DFT results

Nb$_{4}$O$_{5}$ in P4$_{2}$/nmc, No. 137, C at the O position (site 2 of 2), 1 of 20 replaced by r²SCAN => unit-cell parameter a 6.653 Å, c-axis lattice parameter 4.849 Å, average distance from the dopant site to its 4 nearest neighbors 2.088 Å, relative change in mean atomic volume 0.547 %
Sr$_{2}$MoO$_{5}$ in C2/m, No. 12, Cr at the Mo position, 1 of 4 replaced by r²SCAN => unit-cell parameter a 12.51 Å, b-axis length 6.300 Å, c-axis lattice parameter 7.070 Å, average distance from the dopant site to its 4 nearest neighbors 1.647 Å, relative change in mean atomic volume -1.322 %
Hf$_{3}$NbMo$_{2}$N$_{6}$ in R3, No. 146 by r²SCAN => unit-cell parameter a 5.160 Å, c-axis lattice parameter 17.32 Å
ZnTe in P6422, Pt substituting for Zn, 1 in 12 by r²SCAN => unit-cell parameter a 4.275 Å, c-axis lattice parameter 9.695 Å, average distance from the dopant site to its 4 nearest neighbors 2.659 Å, relative change in mean atomic volume -0.964 %
Sr$_{5}$MgZn$_{2}$ in Fmmm, No. 69 by GGA-PBEsol => unit-cell parameter a 12.16 Å, b-axis length 12.19 Å, c-axis lattice parameter 15.80 Å
Mg$_{2}$AuAg in P4/mmm, No. 123, Cu at the Mg position, 1 of 16 replaced by r²SCAN => unit-cell parameter a 4.574 Å, c-axis lattice parameter 3.336 Å, average distance from the dopant site to its 8 nearest neighbors 2.763 Å, relative change in mean atomic volume -1.410 %
Co$_{7}$NiSiGe$_{3}$ in Pm, No. 6, Ir at the Co position (site 5 of 7), 1 of 14 replaced by r²SCAN => unit-cell parameter a 5.005 Å, b-axis length 3.818 Å, c-axis lattice parameter 7.145 Å, average distance from the dopant site to its 13 nearest neighbors 2.618 Å, relative change in mean atomic volume 2.006 %
BaCuGe$_{3}$ in I4mm, No. 107, La at the Ba position, 1 of 5 replaced by r²SCAN => unit-cell parameter a 4.557 Å, c-axis lattice parameter 10.05 Å, average distance from the dopant site to its 18 nearest neighbors 3.437 Å, relative change in mean atomic volume -1.507 %
Ti2Rh2CoCuAl2 in P-4m2 by GGA-PBEsol => unit-cell parameter a 4.222 Å, c-axis lattice parameter 5.987 Å
Nb$_{4}$W$_{2}$C$_{5}$ in C2, No. 5, vanadium at the W position, 16.7% V-doped by r²SCAN => unit-cell parameter a 5.399 Å, b-axis length 9.471 Å, c-axis lattice parameter 5.373 Å, average distance from the dopant site to its 5 nearest neighbors 2.142 Å, relative change in mean atomic volume -0.494 %
FeCoAl$_{2}$ in P4/mmm, No. 123 by GGA-PBEsol => unit-cell parameter a 4.017 Å, c-axis lattice parameter 2.815 Å
Li$_{2}$MgCl$_{4}$ in Cmmm, No. 65, Zn at the Mg position, 1 of 4 replaced by r²SCAN => unit-cell parameter a 7.239 Å, b-axis length 10.28 Å, c-axis lattice parameter 3.606 Å, average distance from the dopant site to its 6 nearest neighbors 2.465 Å, relative change in mean atomic volume -0.420 %
AgAl$_{7}$ in R$\bar{3}$m, No. 166, Ga at the Al position (site 1 of 4), 1 of 28 replaced by r²SCAN => unit-cell parameter a 2.857 Å, c-axis lattice parameter 54.73 Å, average distance from the dopant site to its 12 nearest neighbors 2.843 Å, relative change in mean atomic volume 0.118 %
rock-salt ScN in Fm$\bar{3}$m, No. 225, Hf at the Sc position, 3.7% Hf-doped by r²SCAN => unit-cell parameter a 4.508 Å, average distance from the dopant site to its 6 nearest neighbors 2.214 Å, relative change in mean atomic volume -0.099 %
TaSi$_{2}$ in P3$_{2}$12, No. 153, Pb at the Si position, 1 of 18 replaced by r²SCAN => unit-cell parameter a 4.831 Å, c-axis lattice parameter 6.621 Å, average distance from the dopant site to its 14 nearest neighbors 2.941 Å, relative change in mean atomic volume 3.275 %
Ta$_{5}$Nb$_{3}$C$_{4}$ in Cm, No. 8 by r²SCAN => unit-cell parameter a 11.29 Å, b-axis length 3.119 Å, c-axis lattice parameter 10.81 Å
hexagonal-diamond Ge, substitutional Se dopant, 1 of 48 replaced by GGA-PBEsol => unit-cell parameter a 4.016 Å, c-axis lattice parameter 6.603 Å, average distance from the dopant site to its 4 nearest neighbors 2.620 Å, relative change in mean atomic volume 0.767 %
Nb$_{2}$MoReSe$_{8}$ in Pmm2, No. 25, In at the Mo position, 1 of 4 replaced by rVV10 => unit-cell parameter a 3.467 Å, b-axis length 12.77 Å, c-axis lattice parameter 6.031 Å, average distance from the dopant site to its 6 nearest neighbors 2.769 Å, relative change in mean atomic volume 2.715 %
TiNbAl$_{6}$ in C2/m, No. 12 by r²SCAN => unit-cell parameter a 9.397 Å, b-axis length 3.822 Å, c-axis lattice parameter 7.649 Å, mass density 4.008 g/cm3, average nearest-neighbor distance ⟨d$_{NN}$⟩ 2.699 Å, conventional unit cell angle β 114.1 °
Fe5Al4Si in P4/mmm by GGA-PBEsol => unit-cell parameter a 2.813 Å, c-axis lattice parameter 14.17 Å
BaAu$_{3}$Si in C2/m, No. 12, La at the Ba position, 1 of 6 replaced by GGA-PBEsol => unit-cell parameter a 9.043 Å, b-axis length 9.055 Å, c-axis lattice parameter 5.303 Å, average distance from the dopant site to its 16 nearest neighbors 3.392 Å, relative change in mean atomic volume -1.081 %
YPd7 in Fm-3m, La substituting for Y, 1 in 4 by r²SCAN => unit-cell parameter a 8.020 Å, average distance from the dopant site to its 12 nearest neighbors 2.867 Å, relative change in mean atomic volume 0.939 %
Sr2Ag4BiSb3 in C222, As substituting for Sb (4-fold site), 1 in 9 by r²SCAN => unit-cell parameter a 6.606 Å, b-axis length 6.628 Å, c-axis lattice parameter 12.05 Å, average distance from the dopant site to its 4 nearest neighbors 2.777 Å, relative change in mean atomic volume -1.313 %
CaBe2Ge2-type ThCo$_{2}$P$_{2}$ by r²SCAN => unit-cell parameter a 4.029 Å, c-axis lattice parameter 9.040 Å